When In3AlP2Sb2 (Cm) is calculated with PBEsol, the ΔH_f is -0.14 eV per atom.

We ran PBEsol on InGaPAs (Pmm2) (ε_biax = -1.6% in the (001) plane) and found that its V/N is 23.6 A^3/atom.

When a sheet of SnCdSe2 is calculated with PBEsol, the computed bandgap is 0.63 eV.

When La2Pd2Au3 (C2/m) (+1.5% biaxial strain in the (010) plane) is calculated with vdW-DF-cx, the electronic DOS in a window of about ±0.2 eV centered on the Fermi energy is 0.443 states/eV per atom.